{"formula": "Pb3La5S", "sg": "P63/mcm, #193", "case": "neutral interstitial nitrogen, 36-atom supercell, elemental reference states", "xc": "r²SCAN", "E_form [eV]": -1.24}
{"formula": "ZrPbO4", "sg": "I41/a", "xc": "HSE06", "length of lattice vector a [angstrom]": 5.185, "cell parameter along the c axis [angstrom]": 10.72, "density [g/cm3]": 8.353, "⟨dNN⟩ [angstrom]": 2.077, "min. internuclear distance [angstrom]": 2.067}